DFT results

Ti substituting for Al at the Σ3 (112)[1-10] symmetric tilt grain boundary in CsCl-type RuAl, one solute atom per 0.87 nm² by RPBE (remark: not checked against measurements) => ΔE_seg for the lowest-energy segregation site, bulk RuAl substitutional reference (negative = attractive) -0.10 eV
Cl substituting for Ru at the metastable form of the coincidence interface of RuAl(110) with O-terminated α-quartz SiO2(0001), substituting for Ru 0.2 Å from the interface plane, towards the SiO2, one solute atom per 1.26 nm², matched at 10:6 surface cells, rotated by 0°, SiO2 strained by 1.1% and -1% by r²SCAN (remark: not checked against measurements; an idealized interface, with no sites tried inside the SiO2; the partner has distorted; the clean interface may be only metastable; a lower, rearranged form isn't counted; the host has moments that may be an artifact; the interface was relaxed in a higher electronic state; the solute relaxes over 1 Å off that site) => segregation energy E_seg (zero: solute substituting in bulk RuAl, negative: bound) -4.70 eV